DFT results

Within r²SCAN with HSE06 band edges, C replacing N in Zr2HfCa3N6 (space group C2/m) (4i Wyckoff site with reduced coordinates (0.17, 0, 0.06)) (remark: further charges may be stable) is found to have a (1−/0) thermodynamic transition level above the valence band edge of 0.60 eV and a (1−/0) thermodynamic transition level below the conduction band edge of 0.81 eV.